MgO7S2 (P-1, No. 2) by evGW0 from r2SCAN => least direct gap by evGW0 10.62 eV
F48Na8Ni8SbTl7 (P3, No. 143), (10-11) surface by r2SCAN => surface energy 0.4 J/m2
O3Rh2 (R-3c, No. 167), (0001) surface, slab: large by the study of adsorption in HSE06+D4 (starting from r2SCAN's structures) => adsorption energy of H2O by HSE06+D4 -1.04 eV, adsorption energy of NH3 by HSE06+D4 -1.40 eV, adsorption energy of H2O less that of NH3 by HSE06+D4 0.36 eV
VBe15Si16As32 (I-4) by r2SCANh => energy of formation -0.3 eV/atom
CNb3Si (Cmcm, No. 63), (150) surface by r2SCAN => surface energy 2.4 J/m2
Co3SnTi2 (P-3m1, No. 164), (11-20) surface by r2SCAN => work function 4.4 eV
Ag2BeGeSe4 (I-4, No. 82) by r2SCAN => density 5.53 g/cm³, energy above competing phases 7 meV/atom, cohesive energy 3.35 eV/atom
FeAl (P4/mmm) by r2SCAN => magnetisation 0.00 T, size of the spin polarisation at Fermi level 0.00 %
CsLiO4Zn3 (Cm, No. 8) by HSE06 => net moment 0.0 μB/atom
Fe3Rh4Si (I4/mmm, No. 139) by r2SCAN => volume 13 Å³/atom
Co4Fe5 (I4/mmm, No. 139), (107) surface by r2SCAN => surface energy 2.8 J/m2
cubic O3SrTi (Pm-3m, No. 221) by DD-RSH-CAM with spin-orbit coupling => calculated excess of the least direct gap over the band gap by DD-RSH-CAM 0.42 eV